{"compound": "TiMnIrSn", "space_group": "F-43m", "method": "DFT-r2SCAN", "max. phonon frequency [1/cm]": 252, "average phonon frequency [1/cm]": 153, "Debye temperature Θ_D based on the mean phonon frequency ⟨ω⟩ [K]": 293, "largest phonon band gap [1/cm]": 0, "zero-point vibrational energy [meV atom⁻¹]": 28.4, "c_V(298 K) [J g⁻¹ K⁻¹]": 0.229}
{"compound": "strontium zirconium oxide Sr2ZrO4", "space_group": "Pbam, No. 55", "system": "electrons as charge carriers", "method": "HSE06 + spin-orbit coupling", "Seebeck coefficient S at room temperature and doping concentration 1e+18 cm⁻³ [uV/K]": -459, "Seebeck coefficient S at room temperature and doping concentration 1e+19 cm⁻³ [uV/K]": -265, "Seebeck coefficient S at room temperature and doping concentration 1e+20 cm⁻³ [uV/K]": -101, "Seebeck coefficient S at room temperature and doping concentration 1e+21 cm⁻³ [uV/K]": -30}